Computed values

Calculations on the (10-10) surface of hexagonal CaAu₂In (P6₃/mmc, hexagonal) (4.1 Å thick) with DFT (PBEsol) yield a density of states within about 0.2 eV of the Fermi energy of 0.370 states/eV per atom.
With r2SCAN meta-GGA, we obtain for a (110)-cut slab of Ti₄MnIr (thickness ≈ 8 Å, Co substituted for the outermost Ir) a density of states within about 0.2 eV of the Fermi energy of 0.817 states/eV per atom.
Calculations on the (100) surface of tetragonal Y₂SiS (I4₁/amd, tetragonal) (11.2 Å thick) with optB88-vdW yield a density of states within about 0.2 eV of the Fermi energy of 0.230 states/eV per atom.
With HSEsol, we obtain for the (111) surface of cubic Fe₃As (Pm-3m, cubic) (6.2 Å thick) a density of states within about 0.2 eV of the Fermi energy of 0.265 states/eV per atom, a spin polarization P close to the Fermi level of -34.45 % and a maximum site-projected spin moment of 3.160 μB.
Calculations on the (10-10) surface of hexagonal Pt₅Al (P-62m, hexagonal) (8.3 Å thick) with WC yield a density of states within about 0.2 eV of the Fermi energy of 1.192 states/eV per atom.
Calculations on a (100)-cut slab of Pd₈Au₃ (slab thickness ca. 8 Å, Miller indices {510} in the underlying cubic lattice, Ag substitution at the outermost Pd positions) with r2SCAN meta-GGA yield a density of states within about 0.2 eV of the Fermi energy of 1.091 states/eV per atom.
With DFT (PBEsol), we obtain for the (110) surface of Heusler TaCo₂Ga (6.2 Å thick) a density of states within about 0.2 eV of the Fermi energy of 0.833 states/eV per atom and a spin polarization P close to the Fermi level of -1.80 %.
With HSE12s, we obtain for the (100) surface of monoclinic Zr₃Cr₂N₅ (C2/m, monoclinic) (4.4 Å thick) a density of states within about 0.2 eV of the Fermi energy of 0.199 states/eV per atom, a spin polarization P close to the Fermi level of -78.87 % and a maximum site-projected spin moment of 2.547 μB.
Calculations on monoclinic HfZrTaS₆ (Cm, monoclinic) with r²SCAN+D3(BJ) yield a density of states within about 0.2 eV of the Fermi energy of 0.313 states/eV per atom.
Calculations on the (001) surface of monoclinic La₈PdSn₂ (C2/m, monoclinic) (6.4 Å thick) with AM05 yield a density of states within about 0.2 eV of the Fermi energy of 1.168 states/eV per atom.
Calculations on the (0001) surface of ScPt3Ga3 (R-3) (11.7 Å film) with HISS yield a density of states within about 0.2 eV of the Fermi energy of 0.229 states/eV per atom.
With r2SCAN meta-GGA, we obtain for the (110) surface of tetragonal MgSc₃Ir₂ (P4/mmm, tetragonal) (4.4 Å thick) a density of states within about 0.2 eV of the Fermi energy of 0.860 states/eV per atom.